Simulation summary

crystal, system, functional, remark, quadrupole coupling C_Q of ²H [MHz], field-gradient asymmetry η
glassy InGaZnO4, "H atom (of a hydroxyl; nearest O at 1.001 and 1.67 Å; its O has In at 2.09 Å (which has 5 O), Zn at 2.09 Å (4 O), In at 2.27 Å (6 O)) at interstitial H (charge +1; as a hydroxyl; nearest metals In at 2.4 Å, In at 2.7 Å, Zn at 2.8 Å, Ga at 2.8 Å and In at 2.9 Å)", r2SCAN meta-GGA, "such values missed their lab check, which had only other elements; a learned potential made the glass", 0.193, 0.07